La2BiAlO6 (P-6m2); revPBE (remark: doubtful: it includes the strain energy of another functional's geometry); formation energy -2.5 eV/atom
AlSc2InN4 (P2/m); PET-OMAD-S (machine-learned potential); formation energy -1.2 eV/atom
Ge2Bi2Se2Te3 (Cm); PBEsol; formation energy -0.1 eV/atom
HfZr2NbO8 (I-4); MACE-MPA-0 (machine-learned potential); formation energy -3.3 eV/atom
nickel antimonide (F-43m); LDA; formation energy 0.2 eV/atom [observed: NiSb (P63/mmc): formation enthalpy -65.3 kJ/mol]
LaBiSc2O6 (P-3m1); PBEsol; formation energy -3.0 eV/atom
CuRh (P3m1); MACE-MPA-0 (machine-learned potential); formation energy 0.1 eV/atom
GaInAsSb (Pmm2); PBEsol; formation energy -0.1 eV/atom
Sn3SiGe4 (P3m1); PBE+D3(BJ); formation energy 0.1 eV/atom
AlGa2LuO6 (R3); SevenNet-l3i5+D3(BJ) (machine-learned potential); formation energy -2.6 eV/atom
GaSbTe3 (Immm); LDA (remark: doubtful: it includes the strain energy of another functional's geometry); formation energy -0.1 eV/atom
SbB2N3 (P63/mcm); LDA (remark: doubtful: it includes the strain energy of another functional's geometry); formation energy -0.6 eV/atom
CaBaF4 (R-3m); r2SCAN; formation energy -4.1 eV/atom
Hg2MgCdSTe3 (Amm2); PBE; formation energy -0.4 eV/atom
Sn3As4 (P63/m); PET-MAD-S 1.6 (machine-learned potential); formation energy 0.2 eV/atom
TaTi (Cmmm); PBE (remark: doubtful: it includes the strain energy of another functional's geometry); formation energy 0.1 eV/atom